First-principles data

## ordered Hf0.5Zr2.5In2 [P4/mmm, No. 123]
HISS results
DOS within ~0.2 eV of EF: 0.535 states/eV per atom

## tungsten germanide (WGe2), (101) film, ca. 12 Å thick, outermost germanium exchanged for arsenic
PBEsol results
DOS within ~0.2 eV of EF: 0.321 states/eV per atom

## Fe2Ni7 [P-62m]
r²SCAN results
DOS within ~0.4 eV of EF: 0.862 states/eV per atom
DOS spin polarization near EF: -65.47 %
max. atomic spin moment ms: 3.012 μB

## CuAlSSe [Cc], (010) surface, 3.8 Å film
LDA results
conduction band minimum below the vacuum level: 3.64 eV

## Y2VAsO8 [I-4m2, No. 119], (100) slab, 3.5 Å thick film
rSCAN results
conduction band minimum below the vacuum level: 3.46 eV

## InSiS3 [C2/m, No. 12], sheet, 2-layer-thick film
rev-vdW-DF2 results
calculated VBM–CBM gap: 1.37 eV

## Sc3NiZn2 intermetallic [Cmmm, No. 65], (010) slab, 6.9 Å thick film
r²SCAN results
specific surface energy: 1.53 J/m^2

## GaSiO3 [P-31m, No. 162]
PBEsol results
C13: 69.82 GPa
C33: 210.4 GPa
C44: 41.64 GPa
Poisson's ratio (Hill): 0.286
isotropic aggregate VP: 7.684 km/s
aggregate shear-wave velocity VS: 4.205 km/s

## ScHfIr2 intermetallic [P4/mmm, No. 123], (110) slab, 4.4 Å thick film
HISS results
remark: doubtful
DOS within ~0.2 eV of EF: 0.553 states/eV per atom

## Pd2AuCu2 [C2/m]
PBEsol results
atomic volume: 13.8 Å³ per atom

## In2GaP2As [Cm]
HSE06 results
conduction-band effective mass: 0.08 mₑ

## MgTi2Mo intermetallic, (110) film, film thickness ~9 Å, plane indexed on the ordered lattice, Ca replacing the outermost Mg atoms
MGGAC results
work function φ: 3.49 eV

## La2Si2O7 [P43212]
PBEsol results
C44: 14.23 GPa
maximum phonon frequency at Γ (simulation cell): 970.4 cm^-1
Poisson's ratio (Hill): 0.375
isotropic aggregate VP: 5.848 km/s
aggregate shear-wave velocity VS: 2.616 km/s
Debye temperature from elastic constants: 366.9 K

## Rb2IrO2F4 [C2/m, No. 12], (110) slab, 20.7 Å thick film
r²SCAN results
conduction band minimum below the vacuum level: 4.16 eV

## potassium lead tin arsenide (K2PbSnAs2) [P3m1, No. 156], (11-20) slab, 10.5 Å thick film
rev-vdW-DF2 results
ionization potential: 3.60 eV

## barium hafnium niobium oxide (Ba2HfNbO6) [I4/mmm, No. 139], F atom occupying an O lattice site, site fraction 1/18
PBEsol results
energy of substitution: 0.94 eV